| crystal | system | method | remark | calculated average majority-spin Ga s-level energy in the gap above the valence-band edge [eV] | calculated lower edge of the majority-spin Ga s in-gap level relative to the valence band maximum [eV] | calculated upper edge of the majority-spin gallium s level in the band gap above the valence-band maximum [eV] | electron filling of the spin-majority Ga s-derived gap level [%] | fraction of the majority-spin Ga s in-gap state localized on Ga [%] |
|---|---|---|---|---|---|---|---|---|
| cubic ZnS (F-43m) doped with Ga on 1.56% of the Zn sites (4.0×10²⁰ cm⁻³) | periodic array of neutral dopants, at the undoped r2SCAN lattice, no spin-orbit coupling | TASK on r2SCAN geometries | not checked against measurements | 2.88 | 2.75 | 2.91 | 100 | 41 |